Calculated properties

| compound | space group | system | theory | remark | result |
|---|---|---|---|---|---|
| monoclinic ordered InP0.4Sb0.6 | Cm, No. 8 | Sb_{In}^0 center (site 3 of 5), 40-atom cell, chemical potentials of the pure elements | PET-OMat-S (machine-learned potential) | - | defect formation energy 1.15 eV |
| Ga5AlPAs5 | Cm | Te substituting for As (site 4 of 5), 1 in 20 | r²SCAN | - | theoretical widest gap near the Fermi level 1.232 eV; theoretical gap between filled and empty levels 0.000 eV |
| tetragonal CuNb6Ni(100) | I4/mmm, No. 139 | film 4.6 angstroms in thickness | HISS | - | theoretical band gap 0.00 eV |
| cubic AuInSb | F-43m, No. 216 | In_{Au}^0 center, 48-atom supercell | GGA-PBEsol | - | density of states within about 0.4 eV of the Fermi level 0.514 states/eV per atom |
| rhombohedral BiSn3Te4 | R-3m, No. 166 | - | r²SCAN | - | density of states within about 0.4 eV of the Fermi level 0.477 states/eV per atom |
| tetragonal hafnium germanate | I41/amd, No. 141 | In_{Ge} center, 1 of 8 replaced | r2SCAN+D3(BJ)-ATM | - | net spin moment of the cell 1 μB; largest spin moment on one atom 0.129 μB |
| BaSrCl4 | R-3m | (11-20) surface, 10.0 Å film | rMS-RPBEl | doubtful: it includes the strain energy of another functional's geometry | surface energy 0.16 J/m² |
| rhombohedral InSe3Y | R3m, No. 160 | - | r2SCAN+D3(BJ) | - | mean electron mass 0.19 electron masses |